Calculated properties

Task: estimate the r2SCAN on PBEsol geometries result for a-Ru$_{48}$Si$_{12}$N$_{40}$ (quenched from the melt) (remark: some light atoms bonded to each other; not fully relaxed; a learned potential made the glass).
Answer: estimated proportion of the projected density of states (PDOS) at E$_{F}$ due to Ru 91 %, estimated proportion of the projected density of states (PDOS) at E$_{F}$ due to Si 1 % and estimated proportion of the projected density of states (PDOS) at E$_{F}$ due to N 8 %

Task: estimate the r2SCAN on PBEsol geometries result for a-Ru$_{45}$W$_{30}$N$_{25}$ (quenched from the melt) (remark: a learned potential made the glass).
Answer: estimated proportion of the projected density of states (PDOS) at E$_{F}$ due to Ru 67 %, estimated proportion of the projected density of states (PDOS) at E$_{F}$ due to W 28 % and estimated proportion of the projected density of states (PDOS) at E$_{F}$ due to N 4 %

Task: estimate the r2SCAN on PBEsol geometries result for randomly placed Zn atoms on Al sites in Al3Sc (Pm-3m) (12.0 per 100 lattice sites, or 16% of the Al sites).
Answer: approx. Sc share of PDOS(E$_{F}$) 69 %, approx. Al share of PDOS(E$_{F}$) 22 % and approx. Zn share of PDOS(E$_{F}$) 9 %

Task: estimate the r2SCAN on PBEsol geometries result for Rh randomly substituted for Ta in tantalum (Ta) (Im$\bar{3}$m, no. 229) (N$_{defects}$/N$_{sites}$ = 3.0/100).
Answer: approx. Ta share of PDOS(E$_{F}$) 99 % and approx. Rh share of PDOS(E$_{F}$) 1 %

Task: estimate the r2SCAN on PBEsol geometries result for a-Ru$_{50}$Nb$_{50}$ (quenched from the melt) (remark: a learned potential made the glass).
Answer: estimated proportion of the projected density of states (PDOS) at E$_{F}$ due to Ru 55 % and estimated proportion of the projected density of states (PDOS) at E$_{F}$ due to Nb 46 %

Q: What does r2SCAN on PBEsol geometries give for a-Ru$_{45}$W$_{30}$C$_{25}$ (quenched from the melt) (remark: some light atoms bonded to each other; a learned potential made the glass)?
A: The estimated proportion of the projected density of states (PDOS) at E$_{F}$ due to Ru is 67 %, the estimated proportion of the projected density of states (PDOS) at E$_{F}$ due to W is 30 % and the estimated proportion of the projected density of states (PDOS) at E$_{F}$ due to C is 3 %.

Task: estimate the r2SCAN on PBEsol geometries result for Al randomly substituted for Si in titanium disilicide (TiSi$_{2}$) (Fddd, no. 70) (defect-to-lattice-site ratio 11.9:100, corresponding to 18% of the silicon positions).
Answer: approx. Ti share of PDOS(E$_{F}$) 84 %, approx. Si share of PDOS(E$_{F}$) 13 % and approx. Al share of PDOS(E$_{F}$) 3 %

Q: What does r2SCAN on PBEsol geometries give for randomly placed Cl atoms on Rh sites in Rh (Fm-3m) (2.9 per 100 lattice sites)?
A: The approx. Rh share of PDOS(E$_{F}$) is 99 % and the approx. Cl share of PDOS(E$_{F}$) is 1 %.